| crystal | space group | system | method | remark | result |
|---|---|---|---|---|---|
| SiO2 (amorphous, surface OH: 4.1 nm⁻²) | - | band of the rock of CH3 bonded to Si (mixed with the antisymmetric Si-C stretch of CH3 bonded to Si; the 3rd highest in wavenumber of 3 such; one mode per cell) at the reacting site after the step O-H* + SiMe3Cl → O-SiMe2Cl* + CH4, 1.5 nm² cell | r2SCAN+rVV10 | one small patch, and a learned potential made the glass; the product may have lower forms | share of the named motion in the band 73 % |
| gas-phase reaction In(acnac)3 → In(acnac)2 + acnac | - | acnac: 4-methylamino-3-penten-2-onato | a collision-limit estimate on ωB97M-V//PBE0-D3(BJ) | not checked against measurements | log10 of an upper bound on the high-pressure rate constant in s⁻¹ (200 °C) -18.4; log10 of an upper bound on the high-pressure rate constant in s⁻¹ (300 °C) -11.4; log10 of an upper bound on the high-pressure rate constant in s⁻¹ (400 °C) -6.5 |
| Si (silicon) | Fd-3m | Fe_i at the 30° Shockley partial, Burgers vector 1/6⟨112⟩, line along ⟨110⟩, glide plane (111), core structure: glide set, with its core atoms paired along the line, one defect per 15.4 Å of line | dielectric-dependent r2SCAN hybrid on r2SCAN geometries | the same calculation in r2SCAN missed its lab check; for the charge and state that HSE06 prefers | binding energy to the dislocation (positive if they attract, charge +1) 0.13 eV |
| the aqueous cleavage of the Ga-P bond of Ga(OH)2(H2O)-PH2 (a cluster model of GaP) by water | - | 2 further explicit waters, in pure water, hydrolysis | B3LYP-D4/C-PCM | this method missed its lab check; the metal has fewer neighbors than in many solids, so may react far more easily than its film; the metal may hold too few waters; ωB97M-V's barriers on metals are below measured ones | Gibbs energy rise at 25 °C (between the two points that set ωB97M-V's barrier) 59.3 kJ/mol |
| clean (110) surface of RuAl | - | F atom (in CF; bonded to C) of reacted CF3 (split into CF (on Ru) and 2 × F (on Al and Ru)), coverage 1.00 per nm² | r2SCAN+rVV10 | other products may be lower | bond length F-C 1.27 Å; height above the adsorbate-free surface's top heavy atom 3.2 Å |
| Mo((CH3)3CN)2(N(CH3)2)2 adsorbed on Si-terminated tetragonal MoSi2(112) | - | - | detailed balance with unit sticking on optB88-vdW//rev-vdW-DF2 | the same calculation in rev-vdW-DF2 missed its lab check on binding energies | log10 of the desorption rate constant in s⁻¹ (200 °C) -10.4; log10 of the desorption rate constant in s⁻¹ (300 °C) -4.6; log10 of the desorption rate constant in s⁻¹ (400 °C) -0.5 |
| amorphous In-Ga-O with In:Ga = 1:5 | - | Ga atom (bonded to 5 O; 3.42 Å from the defect) at an O vacancy holding two H (charge +2; as one H on metal and a hydroxyl; the missing O was bonded to 3 Ga; nearest metals Ga at 2.0 Å, Ga at 2.2 Å, Ga at 2.6 Å, Ga at 3.2 Å and Ga at 3.4 Å) | r2SCAN | such values missed their lab check; a learned potential made the glass | quadrupole coupling C_Q of ⁷¹Ga 10.7 MHz; field-gradient asymmetry η 0.39 |
| gaseous AlMe2(NSi2H6) | - | name: (disilylamido)dimethylaluminium | ωB97X-D3(BJ) | - | Hirshfeld charge on the Al atom 0.61 e; Hirshfeld charge on each methyl ligand -0.17 e; Hirshfeld charge on the disilylamido ligand -0.27 e |
| LaTe3 (lanthanum tritelluride) | Cmcm | r2SCAN structure, axes a < c < b | r2SCAN+SOC + Boltzmann transport with a constant mean free path | not checked against measurements; without dispersion, so weakly bound layers or chains may lie too far apart | transverse orbital magnetoresistance Δρ/ρ (averaged over three axes, with field times mean free path at 100 T nm) 1.3 %; transverse orbital magnetoresistance Δρ/ρ (averaged over three axes, with field times mean free path at 1000 T nm) 77 %; longitudinal orbital magnetoresistance Δρ/ρ (averaged over three axes, with field times mean free path at 100 T nm) 0.62 %; longitudinal orbital magnetoresistance Δρ/ρ (averaged over three axes, with field times mean free path at 1000 T nm) 16 % |
| (1,5-cyclooctadiene)(ethylcyclopentadienyl)iridium adsorbed on bare Ir(111) | - | coverage 0.63 per nm², intact | r2SCAN+rVV10 | - | shortest bond from adsorbate H to surface Ir 2.08 Å; largest change in C-H bond length on adsorption 0.044 Å; largest change in Ir-C bond length on adsorption 0.023 Å |
| aqueous cleavage of the Hf-O bond of Hf(OH)3-OTi(OH)3 (a cluster model of doped or mixed HfO2) by acid hydrolysis with H3O⁺ | - | 3 further explicit waters, etchant at 1 mol/L, hydrolysis | LC-ωPBE-D3(BJ)/SMD//B3LYP-D4 | this method missed its lab check; the metal has fewer neighbors than in many solids, so may react far more easily than its film; the metal may hold too few waters; ωB97M-V's barriers on metals are below measured ones; forms with a further bridge, which can be much lower, were left out | Gibbs energy barrier at 25 °C (largest rise from the reactants or any minimum reached first) 76.5 kJ/mol; log10 of the Eyring rate per bond in s⁻¹ (25 °C, 1 mol/L of etchant) -0.6 |
| Mn substituting for Co at the coincidence interface of Si-terminated CoSi2(111) with β-Si3N4(0001) | - | substituting on the most compressed Co site, one solute atom per 0.49 nm², matched at 4:1 surface cells, rotated by 0°, Si3N4 strained by -1.2% and -1.2% | r2SCAN | not checked against measurements; an idealized interface, with no sites tried inside the Si3N4 | segregation energy from a substitutional site in bulk CoSi2 (negative if bound) -0.17 eV |
| cyclo[CCHCHCHCHCH]* → cyclo[CCCHCHCHCH]* + H* on Mo(110) | - | - | optB88-vdW//rev-vdW-DF2 | the same calculation in rev-vdW-DF2 missed its lab check | activation barrier from the adsorbed reactant 0.90 eV |
| one Ta atom on suspended single-layer 1T-HfSe2 with a closest-spaced pair of V_Se, one per face | - | - | r2SCAN+rVV10 | this method missed its lab check; the empty opening is metastable | binding energy (at its deepest site, against the free atom, positive if bound) 5.79 eV; energy relative to the free atom (at the transition state for passing through) -4.47 eV; energy relative to bulk Ta (at its deepest site) 2.51 eV; energy relative to bulk Ta (at the transition state for passing through) 3.83 eV; energy relative to an adatom on the pristine sheet (at its deepest site) -0.99 eV; energy relative to an adatom on the pristine sheet (at the transition state for passing through) 0.32 eV |
| amorphous In-Ga-Zn oxide (In:Ga:Zn = 2:1:1) | - | In atom (neighbours O at 2.06, 2.09, 2.13, 2.23 and 2.26 Å; nearest metal Ga at 3.04 Å; 2.41 Å from the defect) at an O vacancy (charge +1; the missing O was bonded to 3 In and 1 Zn; nearest metals In at 1.9 Å, Zn at 2.2 Å, In at 2.3 Å, In at 2.4 Å and Ga at 3.3 Å) | r2SCAN | not checked against measurements; a learned potential made the glass; this method's Ga and In couplings were 30 to 70% too small in two measured radicals; the isotropic part lacks core polarization; this form is never the stable one in HSE06 | isotropic ¹¹⁵In hyperfine coupling 531 MHz; principal ¹¹⁵In hyperfine value (smallest in size) 504 MHz; principal ¹¹⁵In hyperfine value (middle in size) 507 MHz; principal ¹¹⁵In hyperfine value (largest in size) 584 MHz |
| gas-phase dissociation SiMe3Cl → SiMe2Cl + CH3 | - | - | ωB97M-V//ωB97X-D3(BJ) | not checked against measurements | bond dissociation energy at 0 K 4.04 eV |